| Crystal | Symmetry | Case | Functional | Result |
|---|---|---|---|---|
| CaPdF4 | I4/mcm | - | a learned potential, on slabs that it relaxed and DFT didn't | average surface energy of the equilibrium crystal shape from slabs relaxed with a machine-learned potential rather than DFT 0.59 J m⁻²; area fraction of the dominant facet family in the Wulff shape (MLIP-relaxed slabs, no DFT relaxation) 61 %; flatness of the equilibrium crystal shape from slabs relaxed with a machine-learning potential rather than DFT 1; Wulff shape elongation (MLIP-relaxed slabs, no DFT relaxation) 1.2; sphericity of the equilibrium crystal shape from slabs relaxed with a machine-learning potential rather than DFT 0.86 |
| Br1 Ce2 Cl1 N2 | #99 | - | a learned potential, on slabs that it relaxed and DFT didn't | average surface energy of the equilibrium crystal shape from slabs relaxed with a machine-learned potential rather than DFT 0.48 J m⁻²; area fraction of the dominant facet family in the Wulff shape (MLIP-relaxed slabs, no DFT relaxation) 66 %; flatness of the equilibrium crystal shape from slabs relaxed with a machine-learning potential rather than DFT 3.72; Wulff shape elongation (MLIP-relaxed slabs, no DFT relaxation) 1; sphericity of the equilibrium crystal shape from slabs relaxed with a machine-learning potential rather than DFT 0.68 |
| Ba1 Ga6 La3 | #38 | - | a learned potential, on slabs that it relaxed and DFT didn't | average surface energy of the equilibrium crystal shape from slabs relaxed with a machine-learned potential rather than DFT 0.72 J m⁻²; area fraction of the dominant facet family in the Wulff shape (MLIP-relaxed slabs, no DFT relaxation) 51 %; flatness of the equilibrium crystal shape from slabs relaxed with a machine-learning potential rather than DFT 2.33; Wulff shape elongation (MLIP-relaxed slabs, no DFT relaxation) 1; sphericity of the equilibrium crystal shape from slabs relaxed with a machine-learning potential rather than DFT 0.81 |
| EuZnAsF | R-3m | - | a learned potential, on slabs that it relaxed and DFT didn't | average surface energy of the equilibrium crystal shape from slabs relaxed with a machine-learned potential rather than DFT 0.50 J m⁻²; area fraction of the dominant facet family in the Wulff shape (MLIP-relaxed slabs, no DFT relaxation) 79 %; flatness of the equilibrium crystal shape from slabs relaxed with a machine-learning potential rather than DFT 1.06; Wulff shape elongation (MLIP-relaxed slabs, no DFT relaxation) 1; sphericity of the equilibrium crystal shape from slabs relaxed with a machine-learning potential rather than DFT 0.84 |
| Eu2 O2 Te1 | #139 | face: (0 0 1) | a learned potential, on slabs that it relaxed and DFT didn't | average surface energy of the equilibrium crystal shape from slabs relaxed with a machine-learned potential rather than DFT 0.83 J m⁻²; area fraction of the dominant facet family in the Wulff shape (MLIP-relaxed slabs, no DFT relaxation) 82 %; flatness of the equilibrium crystal shape from slabs relaxed with a machine-learning potential rather than DFT 1.38; Wulff shape elongation (MLIP-relaxed slabs, no DFT relaxation) 1; sphericity of the equilibrium crystal shape from slabs relaxed with a machine-learning potential rather than DFT 0.87; {001} contribution to the surface area of the equilibrium crystal shape (ECS), from slabs optimized with an ML potential rather than DFT 8 % |
| Zr2CH | #156 | face: (0 0 1) | a learned potential, on slabs that it relaxed and DFT didn't | average surface energy of the equilibrium crystal shape from slabs relaxed with a machine-learned potential rather than DFT 1.89 J m⁻²; area fraction of the dominant facet family in the Wulff shape (MLIP-relaxed slabs, no DFT relaxation) 67 %; flatness of the equilibrium crystal shape from slabs relaxed with a machine-learning potential rather than DFT 1.4; Wulff shape elongation (MLIP-relaxed slabs, no DFT relaxation) 1; sphericity of the equilibrium crystal shape from slabs relaxed with a machine-learning potential rather than DFT 0.85; {001} contribution to the surface area of the equilibrium crystal shape (ECS), from slabs optimized with an ML potential rather than DFT 28 % |
| B1 Ba2 Cl2 Pt2 | #139 | - | a learned potential, on slabs that it relaxed and DFT didn't | average surface energy of the equilibrium crystal shape from slabs relaxed with a machine-learned potential rather than DFT 0.52 J m⁻²; area fraction of the dominant facet family in the Wulff shape (MLIP-relaxed slabs, no DFT relaxation) 55 %; flatness of the equilibrium crystal shape from slabs relaxed with a machine-learning potential rather than DFT 2.97; Wulff shape elongation (MLIP-relaxed slabs, no DFT relaxation) 1; sphericity of the equilibrium crystal shape from slabs relaxed with a machine-learning potential rather than DFT 0.78 |
| H2 Pd3 | #164 | face: (0 0 1) | a learned potential, on slabs that it relaxed and DFT didn't | average surface energy of the equilibrium crystal shape from slabs relaxed with a machine-learned potential rather than DFT 1.27 J m⁻²; area fraction of the dominant facet family in the Wulff shape (MLIP-relaxed slabs, no DFT relaxation) 50 %; flatness of the equilibrium crystal shape from slabs relaxed with a machine-learning potential rather than DFT 1.4; Wulff shape elongation (MLIP-relaxed slabs, no DFT relaxation) 1; sphericity of the equilibrium crystal shape from slabs relaxed with a machine-learning potential rather than DFT 0.88; {001} contribution to the surface area of the equilibrium crystal shape (ECS), from slabs optimized with an ML potential rather than DFT 33 % |
| I1 La1 Si1 Y1 | #156 | face: (0 0 1) | a learned potential, on slabs that it relaxed and DFT didn't | average surface energy of the equilibrium crystal shape from slabs relaxed with a machine-learned potential rather than DFT 0.71 J m⁻²; area fraction of the dominant facet family in the Wulff shape (MLIP-relaxed slabs, no DFT relaxation) 33 %; flatness of the equilibrium crystal shape from slabs relaxed with a machine-learning potential rather than DFT 1.79; Wulff shape elongation (MLIP-relaxed slabs, no DFT relaxation) 1; sphericity of the equilibrium crystal shape from slabs relaxed with a machine-learning potential rather than DFT 0.87; {001} contribution to the surface area of the equilibrium crystal shape (ECS), from slabs optimized with an ML potential rather than DFT 31 % |
| Tb5Al4C6H2 | R-3m | - | a learned potential, on slabs that it relaxed and DFT didn't | average surface energy of the equilibrium crystal shape from slabs relaxed with a machine-learned potential rather than DFT 1.13 J m⁻²; area fraction of the dominant facet family in the Wulff shape (MLIP-relaxed slabs, no DFT relaxation) 53 %; flatness of the equilibrium crystal shape from slabs relaxed with a machine-learning potential rather than DFT 2.08; Wulff shape elongation (MLIP-relaxed slabs, no DFT relaxation) 1; sphericity of the equilibrium crystal shape from slabs relaxed with a machine-learning potential rather than DFT 0.78 |
| Zr2TlN | R-3m | - | a learned potential, on slabs that it relaxed and DFT didn't | average surface energy of the equilibrium crystal shape from slabs relaxed with a machine-learned potential rather than DFT 1.58 J m⁻²; area fraction of the dominant facet family in the Wulff shape (MLIP-relaxed slabs, no DFT relaxation) 82 %; flatness of the equilibrium crystal shape from slabs relaxed with a machine-learning potential rather than DFT 1; Wulff shape elongation (MLIP-relaxed slabs, no DFT relaxation) 1.13; sphericity of the equilibrium crystal shape from slabs relaxed with a machine-learning potential rather than DFT 0.87 |
| Ba1 F6 Pt1 | #148 | - | a learned potential, on slabs that it relaxed and DFT didn't | average surface energy of the equilibrium crystal shape from slabs relaxed with a machine-learned potential rather than DFT 0.45 J m⁻²; area fraction of the dominant facet family in the Wulff shape (MLIP-relaxed slabs, no DFT relaxation) 77 %; flatness of the equilibrium crystal shape from slabs relaxed with a machine-learning potential rather than DFT 1; Wulff shape elongation (MLIP-relaxed slabs, no DFT relaxation) 2.88; sphericity of the equilibrium crystal shape from slabs relaxed with a machine-learning potential rather than DFT 0.81 |
| Al3 B1 C3 | #194 | - | a learned potential, on slabs that it relaxed and DFT didn't | average surface energy of the equilibrium crystal shape from slabs relaxed with a machine-learned potential rather than DFT 2.00 J m⁻²; area fraction of the dominant facet family in the Wulff shape (MLIP-relaxed slabs, no DFT relaxation) 69 %; flatness of the equilibrium crystal shape from slabs relaxed with a machine-learning potential rather than DFT 1; Wulff shape elongation (MLIP-relaxed slabs, no DFT relaxation) 1.44; sphericity of the equilibrium crystal shape from slabs relaxed with a machine-learning potential rather than DFT 0.85 |
| F2 Mg1 | #62 | - | a learned potential, on slabs that it relaxed and DFT didn't | average surface energy of the equilibrium crystal shape from slabs relaxed with a machine-learned potential rather than DFT 0.70 J m⁻²; area fraction of the dominant facet family in the Wulff shape (MLIP-relaxed slabs, no DFT relaxation) 26 %; flatness of the equilibrium crystal shape from slabs relaxed with a machine-learning potential rather than DFT 1.12; Wulff shape elongation (MLIP-relaxed slabs, no DFT relaxation) 1.15; sphericity of the equilibrium crystal shape from slabs relaxed with a machine-learning potential rather than DFT 0.94 |
| Cu1 Li1 S4 Ta2 | #166 | - | a learned potential, on slabs that it relaxed and DFT didn't | average surface energy of the equilibrium crystal shape from slabs relaxed with a machine-learned potential rather than DFT 1.25 J m⁻²; area fraction of the dominant facet family in the Wulff shape (MLIP-relaxed slabs, no DFT relaxation) 38 %; flatness of the equilibrium crystal shape from slabs relaxed with a machine-learning potential rather than DFT 1.55; Wulff shape elongation (MLIP-relaxed slabs, no DFT relaxation) 1; sphericity of the equilibrium crystal shape from slabs relaxed with a machine-learning potential rather than DFT 0.89 |
| La2O2(CN2) | Fmmm | - | a learned potential, on slabs that it relaxed and DFT didn't | average surface energy of the equilibrium crystal shape from slabs relaxed with a machine-learned potential rather than DFT 0.65 J m⁻²; area fraction of the dominant facet family in the Wulff shape (MLIP-relaxed slabs, no DFT relaxation) 98 %; flatness of the equilibrium crystal shape from slabs relaxed with a machine-learning potential rather than DFT 1.39; Wulff shape elongation (MLIP-relaxed slabs, no DFT relaxation) 1.03; sphericity of the equilibrium crystal shape from slabs relaxed with a machine-learning potential rather than DFT 0.83 |